scandium indium nitride (Sc4InN3) in P63/mmc was studied in r2SCAN, where its CIE 1976 lightness equals 66, its CIE 1976 a* coordinate equals 1, its b* value equals 12 and its metric chroma C*_ab equals 12. RuIrGa2 intermetallic in Fm-3m was studied in r2SCAN, where its CIE 1976 lightness equals 69, its CIE 1976 a* coordinate equals -2, its b* value equals -6 and its metric chroma C*_ab equals 6. Lu5Si3B in P63/mcm was studied in r2SCAN, where its CIE 1976 lightness equals 75, its CIE 1976 a* coordinate equals -1, its b* value equals 1 and its metric chroma C*_ab equals 1. Within r²SCAN+rVV10, strontium mercury antimonide (Sr3Hg2Sb4) in C2/m is found to have a CIE 1976 lightness of 74, a CIE 1976 a* coordinate of 0.00, a b* value of 0.00 and a metric chroma C*_ab of 0.00. Within r2SCAN, scandium rhodium arsenide (ScRhAs) in P-62m is found to have a CIE 1976 lightness of 72, a CIE 1976 a* coordinate of 1, a b* value of -2 and a metric chroma C*_ab of 2. Sc6NiAl2 intermetallic in P-62m was studied in r2SCAN, where its CIE 1976 lightness equals 74, its CIE 1976 a* coordinate equals -1, its b* value equals 4 and its metric chroma C*_ab equals 4. Within r2SCAN, L12 Ni3Pd in Pm-3m is found to have a CIE 1976 lightness of 88, a CIE 1976 a* coordinate of 0.00, a b* value of 2 and a metric chroma C*_ab of 2. HfZrMoPd intermetallic in P4mm was studied in r2SCAN, where its CIE 1976 lightness equals 79, its CIE 1976 a* coordinate equals -1, its b* value equals 2 and its metric chroma C*_ab equals 3. TaRu2Zn intermetallic in P4/mmm was studied in r2SCAN, where its CIE 1976 lightness equals 77, its CIE 1976 a* coordinate equals -1, its b* value equals -4 and its metric chroma C*_ab equals 4. Ta2PtSe2S4 in C2/m was studied in r²SCAN+rVV10, where its CIE 1976 lightness equals 63, its CIE 1976 a* coordinate equals -1, its b* value equals -2 and its metric chroma C*_ab equals 2. Pt5SiSb in P4/mmm was studied in r2SCAN, where its CIE 1976 lightness equals 81, its CIE 1976 a* coordinate equals -1, its b* value equals -1 and its metric chroma C*_ab equals 1. Within r2SCAN, PtAu5Zn8 intermetallic in I-4 is found to have a CIE 1976 lightness of 92, a CIE 1976 a* coordinate of 1, a b* value of 3 and a metric chroma C*_ab of 3. La3Cu2Sn7 intermetallic in Cmmm was studied in r2SCAN, where its CIE 1976 lightness equals 80, its CIE 1976 a* coordinate equals 2, its b* value equals 1 and its metric chroma C*_ab equals 2. Within r2SCAN, MnCoRh2 intermetallic in P4/mmm is found to have a CIE 1976 lightness of 82, a CIE 1976 a* coordinate of 0.00, a b* value of 4 and a metric chroma C*_ab of 4. Within r2SCAN, manganese monogermanide in P6/mmm is found to have a CIE 1976 lightness of 77, a CIE 1976 a* coordinate of -1, a b* value of 3 and a metric chroma C*_ab of 3. Sc5TiPt6 in Immm was studied in r2SCAN, where its CIE 1976 lightness equals 77, its CIE 1976 a* coordinate equals 0.00, its b* value equals 37 and its metric chroma C*_ab equals 37. lanthanum osmium silicide (LaOsSi3) in I4mm was studied in r2SCAN, where its CIE 1976 lightness equals 79, its CIE 1976 a* coordinate equals -1, its b* value equals 4 and its metric chroma C*_ab equals 5. Within r2SCAN, Sc2GaAl2 in P4/mbm is found to have a CIE 1976 lightness of 79, a CIE 1976 a* coordinate of 0.00, a b* value of 0.00 and a metric chroma C*_ab of 0.00. Within r2SCAN, Ta2VRh in Ama2 is found to have a CIE 1976 lightness of 86, a CIE 1976 a* coordinate of -3, a b* value of 3 and a metric chroma C*_ab of 4. Within r2SCAN, Sr4In3 intermetallic in R-3 is found to have a CIE 1976 lightness of 80, a CIE 1976 a* coordinate of 1, a b* value of 5 and a metric chroma C*_ab of 5. Within r2SCAN, SrLa4Pt4 intermetallic in I4/m is found to have a CIE 1976 lightness of 77, a CIE 1976 a* coordinate of 3, a b* value of 37 and a metric chroma C*_ab of 37. Within r2SCAN, BaCa2Zn6 in P6/mmm is found to have a CIE 1976 lightness of 87, a CIE 1976 a* coordinate of 1, a b* value of 6 and a metric chroma C*_ab of 6. Within r2SCAN, magnesium palladium arsenide (MgPd6As4) in P-6m2 is found to have a CIE 1976 lightness of 77, a CIE 1976 a* coordinate of 1, a b* value of 8 and a metric chroma C*_ab of 8. Within r2SCAN, Y3RhPd2In2Sn in Amm2 is found to have a CIE 1976 lightness of 75, a CIE 1976 a* coordinate of -1, a b* value of 0.00 and a metric chroma C*_ab of 1.